compound  space group  theory  calculated band-gap energy [eV]  experiment
Ba2MnRhO6  Fm-3m, #225  r²SCAN+U  0.00  -
CuPdSe  C2/m, #12  HSE06  0.00  -
C12H8N2O4S  C2/c  HSE06  2.62  -
C11H12O5  P-1, #2  HSE06  5.35  -
Ag2SnSe3  Fdd2, #43  HSE06  0.89  Ag2SnSe3 (phase not stated): band gap 0.81 eV (293 K, photoelectric gap, photoconductivity)
GdOS  Cmce, #64  HSE06  2.25  -
Na2AgRhO4  P2/m  HSE06  0.00  -
TiPdCuAl  F-43m, #216  HSE06  0.00  -